{"compound": "amorphous InGaZnO4 of low density (5.24 g/cm³)", "system": "O atom (bonded to 2 In and 1 Ga; to 2 In and 2 Ga without the defect; 3.84 Å from the defect) at interstitial H (charge -1; as H on metal; nearest metals Zn at 1.6 Å, Zn at 1.7 Å, Ga at 3.0 Å, In at 3.1 Å and Zn at 3.1 Å)", "method": "r²SCAN", "remark": "such values missed their lab check; a learned potential made the glass; usually not the lowest form at this charge; includes a lasting rearrangement of the glass", "¹⁷O quadrupole coupling constant (C_Q) [MHz]": -2.65, "η_Q": 0.63}